Calculated properties

When As at the S position (site 3 of 3) in Ag1 La3 S7 Sn1 (P63, No. 173) (1 in 28) is calculated with GGA-PBEsol, the energy of substitution is 2.6 eV.
We ran r²SCAN on the neutral Nb vacancy (site 1 of 4) in ordered NbAs0.5P0.5 (P1, No. 1) (24-atom cell) and found that its average nearest-neighbor outward relaxation at the defect site is -0.015 Å and its largest host-atom relaxation distance is 0.064 Å.
We ran HSE on Zn substituting for Mn in YMnGe (Pnma) (1 in 8) (remark: doubtful: it includes the strain energy of another functional's geometry) and found that its energy of substitution is -0.3 eV.
We ran MGGAC on the (001) face of Ca2 Sr5 (C2/m, No. 12) (9.1 Å film) and found that its average DOS within approximately ±0.2 eV of the Fermi level is 1.099 states/eV per atom.
We ran LDA on a (101) film of Mg5 Y1 (about 13 Å thick ({301} on the underlying tetragonal axes), with Cd for the outermost Mg) and found that its average DOS within approximately ±0.2 eV of the Fermi level is 0.728 states/eV per atom.
We ran LDA on the neutral H vacancy in Br2 H1 Y1 (R3m, No. 160) (28-atom cell) and found that its theoretical widest band gap in the vicinity of the Fermi level is 2.255 eV and its theoretical highest occupied to lowest unoccupied eigenvalue gap is 0.314 eV.
We ran HSE on Ag4 Cu1 Mg5 (P4/mmm, No. 123) (remark: doubtful: it includes the strain energy of another functional's geometry) and found that its E_form is -0.2 eV per atom.
We ran r²SCAN on the (101) face of In3 La5 (I4/mcm, No. 140) (5.5 Å film) and found that its theoretical energy gap is 0.0 eV.
When Zr substituting for Sc in Sc2TiB6 (P-31m) (1 in 12) is calculated with PET-MAD-S 1.6 (machine-learned potential), the energy of substitution is -0.4 eV.
We ran HISS+SOC on Sc3 Te1 (Cmcm, No. 63) and found that its average DOS within approximately ±0.4 eV of the Fermi level is 0.768 states/eV per atom.
We ran r²SCAN+SOC on Al substituting for Sn (next to 6 Pd and 3 Pt) in PdPtSn (P-62m) (1 in 9) and found that its average DOS within approximately ±0.4 eV of the Fermi level is 0.261 states/eV per atom.
When the (101) face of Au1 Ba1 Mg1 (P4/nmm, No. 129) (11.9 Å film) is calculated with HSEsol, the average DOS within approximately ±0.2 eV of the Fermi level is 0.684 states/eV per atom.
When a (100) film of As1 Y1 Zr1 (about 8 Å thick (on the ordered crystal's own axes)) is calculated with GGA-PBEsol, the average DOS within approximately ±0.2 eV of the Fermi level is 1.213 states/eV per atom.
We ran GGA-PBEsol on a sheet of In1 Sb3 Se4 Te2 (remark: doubtful) and found that its ionization energy is 5.5 eV.
We ran HSE on the (100) face of Cu4 Ga4 Sr1 (I4/m, No. 87) (8.3 Å film) and found that its theoretical energy gap is 0.0 eV.
We ran GGA-PBEsol on the neutral Nb vacancy (4-fold site) in Ge2 Nb3 (P4/mbm, No. 127) (30-atom cell) and found that its average DOS within approximately ±0.4 eV of the Fermi level is 0.517 states/eV per atom.